First-principles data

SrHg2Sn2 (space group C2/m) / r²SCAN (remark: metallic, and in good metals electrons carry most of the heat) / K/G 2.04 / longitudinal sound velocity 2.90 km s⁻¹ / transverse elastic wave velocity v<sub>t</sub> 1.58 km s⁻¹ / average speed of sound 1.76 km s⁻¹ / θ<sub>Debye</sub> 172 K / κ<sub>min</sub> 0.36 W m-1 K-1
FeAl(BO<sub>3</sub>)<sub>2</sub> (space group R-3) / r2SCAN+U / K/G 1.70 / longitudinal sound velocity 9.79 km s⁻¹ / transverse elastic wave velocity v<sub>t</sub> 5.63 km s⁻¹ / average speed of sound 6.25 km s⁻¹ / θ<sub>Debye</sub> 913 K / κ<sub>min</sub> 2.8 W m-1 K-1
ScNi<sub>5</sub>Ga<sub>7</sub> (space group Imm2) / r²SCAN (remark: metallic, and in good metals electrons carry most of the heat) / K/G 2.00 / longitudinal sound velocity 5.49 km s⁻¹ / transverse elastic wave velocity v<sub>t</sub> 3.01 km s⁻¹ / average speed of sound 3.35 km s⁻¹ / θ<sub>Debye</sub> 420 K / κ<sub>min</sub> 1.1 W m-1 K-1
SbTe<sub>2</sub> (space group Cmce) / r2SCAN+rVV10 (remark: metallic, and in good metals electrons carry most of the heat) / K/G 3.42 / longitudinal sound velocity 2.97 km s⁻¹ / transverse elastic wave velocity v<sub>t</sub> 1.36 km s⁻¹ / average speed of sound 1.53 km s⁻¹ / θ<sub>Debye</sub> 145 K / κ<sub>min</sub> 0.32 W m-1 K-1
CaAl3 (space group P63/mmc) / r²SCAN (remark: metallic, and in good metals electrons carry most of the heat) / K/G 1.71 / longitudinal sound velocity 6.76 km s⁻¹ / transverse elastic wave velocity v<sub>t</sub> 3.87 km s⁻¹ / average speed of sound 4.30 km s⁻¹ / θ<sub>Debye</sub> 470 K / κ<sub>min</sub> 1.1 W m-1 K-1
calcium antimonide (space group Pnma) / r2SCAN+rVV10 / K/G 1.58 / longitudinal sound velocity 4.37 km s⁻¹ / transverse elastic wave velocity v<sub>t</sub> 2.56 km s⁻¹ / average speed of sound 2.84 km s⁻¹ / θ<sub>Debye</sub> 267 K / κ<sub>min</sub> 0.53 W m-1 K-1
Sc<sub>5</sub>Zr<sub>4</sub>N<sub>10</sub> (space group C2/m) / r²SCAN (remark: metallic, and in good metals electrons carry most of the heat) / K/G 1.43 / longitudinal sound velocity 8.91 km s⁻¹ / transverse elastic wave velocity v<sub>t</sub> 5.36 km s⁻¹ / average speed of sound 5.93 km s⁻¹ / θ<sub>Debye</sub> 768 K / κ<sub>min</sub> 2.1 W m-1 K-1
LaAg2In2 (space group I4/mmm) / r²SCAN (remark: metallic, and in good metals electrons carry most of the heat) / K/G 3.10 / longitudinal sound velocity 3.57 km s⁻¹ / transverse elastic wave velocity v<sub>t</sub> 1.69 km s⁻¹ / average speed of sound 1.91 km s⁻¹ / θ<sub>Debye</sub> 195 K / κ<sub>min</sub> 0.46 W m-1 K-1
Y<sub>6</sub>Cu<sub>11</sub>O<sub>24</sub> (space group P-1) / r²SCAN / K/G 2.46 / longitudinal sound velocity 6.38 km s⁻¹ / transverse elastic wave velocity v<sub>t</sub> 3.27 km s⁻¹ / average speed of sound 3.67 km s⁻¹ / θ<sub>Debye</sub> 490 K / κ<sub>min</sub> 1.4 W m-1 K-1
lithium fluoride / r²SCAN / K/G 1.34 / longitudinal sound velocity 7.55 km s⁻¹ / transverse elastic wave velocity v<sub>t</sub> 4.62 km s⁻¹ / average speed of sound 5.10 km s⁻¹ / θ<sub>Debye</sub> 761 K / κ<sub>min</sub> 2.3 W m-1 K-1 [measured: longitudinal speed of sound 7.15 km/s (rock salt, polycrystal), transverse speed of sound 4.285 km/s (rock salt, 297 K, adiabatic, Hill average from single-crystal constants, resonance), Debye temperature 740 K (0 K, calorimetric, low-temperature heat capacity)]
CuAsO4 (space group C2/m) / r2SCAN+rVV10 / K/G 1.78 / longitudinal sound velocity 5.21 km s⁻¹ / transverse elastic wave velocity v<sub>t</sub> 2.95 km s⁻¹ / average speed of sound 3.28 km s⁻¹ / θ<sub>Debye</sub> 447 K / κ<sub>min</sub> 1.3 W m-1 K-1
YbCdGe (space group P-62m) / r²SCAN (remark: metallic, and in good metals electrons carry most of the heat) / K/G 1.55 / longitudinal sound velocity 3.62 km s⁻¹ / transverse elastic wave velocity v<sub>t</sub> 2.13 km s⁻¹ / average speed of sound 2.36 km s⁻¹ / θ<sub>Debye</sub> 250 K / κ<sub>min</sub> 0.55 W m-1 K-1
BaHfO$_7$Si$_2$ (space group C2, #5) / r²SCAN / K/G 2.17 / longitudinal sound velocity 6.36 km s⁻¹ / transverse elastic wave velocity v<sub>t</sub> 3.39 km s⁻¹ / average speed of sound 3.79 km s⁻¹ / θ<sub>Debye</sub> 476 K / κ<sub>min</sub> 1.3 W m-1 K-1
Dion–Jacobson CsNdTa<sub>2</sub>O<sub>7</sub> (space group P4/mmm) / r²SCAN / K/G 1.74 / longitudinal sound velocity 4.56 km s⁻¹ / transverse elastic wave velocity v<sub>t</sub> 2.60 km s⁻¹ / average speed of sound 2.89 km s⁻¹ / θ<sub>Debye</sub> 345 K / κ<sub>min</sub> 0.87 W m-1 K-1
AuGaS<sub>2</sub> (space group Cc) / r²SCAN / K/G 1.72 / longitudinal sound velocity 3.00 km s⁻¹ / transverse elastic wave velocity v<sub>t</sub> 1.72 km s⁻¹ / average speed of sound 1.91 km s⁻¹ / θ<sub>Debye</sub> 203 K / κ<sub>min</sub> 0.46 W m-1 K-1
CuPSe<sub>4</sub> (space group C2/c) / r2SCAN+rVV10 / K/G 2.42 / longitudinal sound velocity 2.52 km s⁻¹ / transverse elastic wave velocity v<sub>t</sub> 1.30 km s⁻¹ / average speed of sound 1.46 km s⁻¹ / θ<sub>Debye</sub> 145 K / κ<sub>min</sub> 0.32 W m-1 K-1
AlBiPd$_6$ (space group P4/mmm, #123) / r²SCAN (remark: metallic, and in good metals electrons carry most of the heat) / K/G 2.99 / longitudinal sound velocity 4.50 km s⁻¹ / transverse elastic wave velocity v<sub>t</sub> 2.16 km s⁻¹ / average speed of sound 2.43 km s⁻¹ / θ<sub>Debye</sub> 288 K / κ<sub>min</sub> 0.78 W m-1 K-1
YMgSi<sub>3</sub> (space group Cmcm) / r²SCAN (remark: metallic, and in good metals electrons carry most of the heat) / K/G 2.84 / longitudinal sound velocity 5.82 km s⁻¹ / transverse elastic wave velocity v<sub>t</sub> 2.85 km s⁻¹ / average speed of sound 3.20 km s⁻¹ / θ<sub>Debye</sub> 357 K / κ<sub>min</sub> 0.90 W m-1 K-1
Hg<sub>3</sub>TeSe<sub>2</sub> (space group Cc) / r2SCAN+rVV10 (remark: metallic, and in good metals electrons carry most of the heat) / K/G 3.88 / longitudinal sound velocity 2.88 km s⁻¹ / transverse elastic wave velocity v<sub>t</sub> 1.26 km s⁻¹ / average speed of sound 1.42 km s⁻¹ / θ<sub>Debye</sub> 135 K / κ<sub>min</sub> 0.31 W m-1 K-1
YMgCo (space group Cmcm) / r²SCAN (remark: metallic, and in good metals electrons carry most of the heat) / K/G 1.91 / longitudinal sound velocity 4.57 km s⁻¹ / transverse elastic wave velocity v<sub>t</sub> 2.54 km s⁻¹ / average speed of sound 2.83 km s⁻¹ / θ<sub>Debye</sub> 300 K / κ<sub>min</sub> 0.68 W m-1 K-1
MgGa<sub>2</sub>TeS<sub>6</sub> (space group C2/c) / r²SCAN / K/G 1.90 / longitudinal sound velocity 4.86 km s⁻¹ / transverse elastic wave velocity v<sub>t</sub> 2.71 km s⁻¹ / average speed of sound 3.01 km s⁻¹ / θ<sub>Debye</sub> 321 K / κ<sub>min</sub> 0.73 W m-1 K-1
In<sub>2</sub>CrF<sub>6</sub> (space group P-1) / r2SCAN+U / K/G 2.11 / longitudinal sound velocity 3.97 km s⁻¹ / transverse elastic wave velocity v<sub>t</sub> 2.14 km s⁻¹ / average speed of sound 2.39 km s⁻¹ / θ<sub>Debye</sub> 295 K / κ<sub>min</sub> 0.79 W m-1 K-1
Ta3GaC2 (space group P63/mmc) / r²SCAN (remark: metallic, and in good metals electrons carry most of the heat) / K/G 1.52 / longitudinal sound velocity 5.83 km s⁻¹ / transverse elastic wave velocity v<sub>t</sub> 3.45 km s⁻¹ / average speed of sound 3.82 km s⁻¹ / θ<sub>Debye</sub> 483 K / κ<sub>min</sub> 1.3 W m-1 K-1
YMg<sub>3</sub>Al<sub>8</sub> (space group P3m1) / r²SCAN (remark: metallic, and in good metals electrons carry most of the heat) / K/G 2.17 / longitudinal sound velocity 6.51 km s⁻¹ / transverse elastic wave velocity v<sub>t</sub> 3.48 km s⁻¹ / average speed of sound 3.89 km s⁻¹ / θ<sub>Debye</sub> 435 K / κ<sub>min</sub> 1.1 W m-1 K-1
C<sub>26</sub>H<sub>22</sub>N<sub>4</sub>O<sub>2</sub> (space group P-1) / r2SCAN+rVV10 / K/G 2.68 / longitudinal sound velocity 3.81 km s⁻¹ / transverse elastic wave velocity v<sub>t</sub> 1.90 km s⁻¹ / average speed of sound 2.13 km s⁻¹ / θ<sub>Debye</sub> 303 K / κ<sub>min</sub> 0.97 W m-1 K-1
Sc4Pd3Pt (space group R-3m) / r²SCAN (remark: metallic, and in good metals electrons carry most of the heat) / K/G 3.12 / longitudinal sound velocity 4.77 km s⁻¹ / transverse elastic wave velocity v<sub>t</sub> 2.26 km s⁻¹ / average speed of sound 2.54 km s⁻¹ / θ<sub>Debye</sub> 290 K / κ<sub>min</sub> 0.76 W m-1 K-1
La<sub>2</sub>MgIr<sub>4</sub>As<sub>3</sub> (space group P-4m2) / r²SCAN (remark: metallic, and in good metals electrons carry most of the heat) / K/G 2.56 / longitudinal sound velocity 4.44 km s⁻¹ / transverse elastic wave velocity v<sub>t</sub> 2.25 km s⁻¹ / average speed of sound 2.52 km s⁻¹ / θ<sub>Debye</sub> 283 K / κ<sub>min</sub> 0.70 W m-1 K-1
Ba3CaNb2O9 (space group P-3m1) / r²SCAN / K/G 1.66 / longitudinal sound velocity 6.32 km s⁻¹ / transverse elastic wave velocity v<sub>t</sub> 3.65 km s⁻¹ / average speed of sound 4.05 km s⁻¹ / θ<sub>Debye</sub> 492 K / κ<sub>min</sub> 1.3 W m-1 K-1
CoPt<sub>2</sub>Cu (space group R-3m) / r²SCAN (remark: metallic, and in good metals electrons carry most of the heat) / K/G 2.51 / longitudinal sound velocity 4.63 km s⁻¹ / transverse elastic wave velocity v<sub>t</sub> 2.36 km s⁻¹ / average speed of sound 2.65 km s⁻¹ / θ<sub>Debye</sub> 331 K / κ<sub>min</sub> 0.92 W m-1 K-1
tetragonal perovskite TiSnO3 (space group P4mm) / r²SCAN / K/G 1.83 / longitudinal sound velocity 4.90 km s⁻¹ / transverse elastic wave velocity v<sub>t</sub> 2.75 km s⁻¹ / average speed of sound 3.06 km s⁻¹ / θ<sub>Debye</sub> 385 K / κ<sub>min</sub> 1.0 W m-1 K-1
SrZrGeO<sub>5</sub> (space group C2/c) / r²SCAN / K/G 2.30 / longitudinal sound velocity 5.91 km s⁻¹ / transverse elastic wave velocity v<sub>t</sub> 3.10 km s⁻¹ / average speed of sound 3.47 km s⁻¹ / θ<sub>Debye</sub> 427 K / κ<sub>min</sub> 1.2 W m-1 K-1
BaRh<sub>3</sub>Ge<sub>2</sub> (space group P6/mmm) / r²SCAN (remark: metallic, and in good metals electrons carry most of the heat) / K/G 1.91 / longitudinal sound velocity 5.08 km s⁻¹ / transverse elastic wave velocity v<sub>t</sub> 2.82 km s⁻¹ / average speed of sound 3.14 km s⁻¹ / θ<sub>Debye</sub> 355 K / κ<sub>min</sub> 0.86 W m-1 K-1